A substitutional S impurity at the N site (S_N) in YTaN2 in R-3m, #166 (sublattice concentration 1/14) was studied in SOGGA11, where its near-Fermi-level density of states (DOS, window half-width ≈ 0.4 eV) equals 0.340 states/eV per atom.
Within TM, a neutral Ga monovacancy (V_Ga) (site 2 of 3) in Ga3Al3N5P in Pm, #6 (24-atom host supercell) is found to have a net μ_spin per cell of 1 μB and a largest atomic spin magnetic moment of 0.413 μB.
Within GGA-PBEsol, a neutral W monovacancy (V_W) (site 1 of 7) in Ta4NbW11 in P-4m2, #115 (32-atom host supercell) is found to have a near-Fermi-level density of states (DOS, window half-width ≈ 0.4 eV) of 0.581 states/eV per atom.
Within r2SCAN+SOC, the (100) surface plane of Fe8Pt in I4/mmm, #139 (t_film = 4.3 Å) is found to have a near-Fermi-level density of states (DOS, window half-width ≈ 0.2 eV) of 0.990 states/eV per atom, a largest atomic spin magnetic moment of 3.125 μB and a largest absolute orbital contribution to an atom's magnetic moment of 0.073 μB.
Within PET-MAD-S 1.6 (machine-learned potential), Ba2Ca7Se3Te6 in Cm, #8 is found to have a B0 of 41 GPa.
Zn2CuAg in Imma was studied in HSE12, where its computed bandgap energy equals 0.00 eV.
Fe substituting for Ga (site 3 of 8) in Ga8N3P3Sb2 in Cm (6.25% Fe) was studied in r²SCAN, where its lattice constant a equals 24.60 angstrom, its lattice parameter b equals 3.633 angstrom, its lattice parameter c equals 6.996 angstrom, its average distance from the dopant site to its 2 nearest neighbors equals 1.994 angstrom and its per-atom volume change ΔV/V0 equals -2.413 %.
Within TM, molybdenum digermanide in P6_222, #180 (remark: doubtful: it includes the strain energy of another functional's geometry) is found to have a formation energy of -0.30 eV per atom.